Calculated properties

When TeO2 (paratellurite, P41212) is measured, the density is 6 g/cm³ (293 K). Within DFT (PBEsol), monoclinic tellurium dioxide (TeO2) (space group C2) is found to have a unit-cell edge length a of 7.057 Å, a unit-cell parameter b of 4.737 Å, a c-axis lattice parameter of 5.364 Å, a mass per unit volume of 5.935 g/cc, an average nearest-neighbor distance of 1.932 Å and an angle β between the conventional lattice vectors a and c of 94.93 deg.
Within hybrid DFT (HSE06), tetragonal As2 Be2 Ra1 (space group I4/mmm) is found to have a unit-cell edge length a of 3.901 Å, a c-axis lattice parameter of 13.43 Å, a mass per unit volume of 6.400 g/cc, an average nearest-neighbor distance of 2.562 Å and a mean separation ⟨d⟩ between arsenic and its 4 closest neighbors of 2.342 Å.
rhombohedral Al3 Ga1 N4 (space group R-3m) was studied in DFT (r2SCAN), where its unit-cell edge length a equals 2.887 Å, its c-axis lattice parameter equals 28.31 Å, its mass per unit volume equals 5.039 g/cc, its average nearest-neighbor distance equals 2.033 Å, its minimum first-shell distance around N equals 2.021 Å and its longest N–X distance (X = first-shell neighbor) equals 2.083 Å.
Ag2HgSiS4 (space group I-42m) was studied in DFT (r2SCAN), where its unit-cell edge length a equals 5.567 Å, its c-axis lattice parameter equals 11.57 Å, its mass per unit volume equals 5.303 g/cc and its average nearest-neighbor distance equals 2.297 Å.
Within hybrid DFT (HSE06), orthorhombic Ca1 O8 Te1 Zr2 (space group Cmmm) (-1.5% biaxial strain in the (001) plane) is found to have a unit-cell edge length a of 6.642 Å, a unit-cell parameter b of 6.773 Å, a c-axis lattice parameter of 6.653 Å, a mass per unit volume of 5.306 g/cc, an average nearest-neighbor distance of 1.971 Å and a minimum first-shell distance around Te of 1.901 Å.
tetragonal Cr2 F2 O1 Se2 Sr2 (space group I4/mmm) (at 12 GPa) was studied in DFT (r2SCAN), where its unit-cell edge length a equals 4.041 Å, its mass per unit volume equals 5.899 g/cc, its average nearest-neighbor distance equals 2.336 Å and its mean Cr-site bond distance (CN = 2) equals 2.021 Å.
hexagonal In1 Ni6 Sb1 (space group P-6m2) was studied in DFT (r2SCAN), where its unit-cell edge length a equals 5.246 Å, its c-axis lattice parameter equals 4.205 Å, its mass per unit volume equals 9.753 g/cc and its average nearest-neighbor distance equals 2.538 Å.
orthorhombic Ge2 Hf1 La2 Zr1 (space group Immm) was studied in DFT (r2SCAN), where its unit-cell edge length a equals 4.249 Å, its unit-cell parameter b equals 4.330 Å, its c-axis lattice parameter equals 16.52 Å, its mass per unit volume equals 7.572 g/cc and its average nearest-neighbor distance equals 2.988 Å.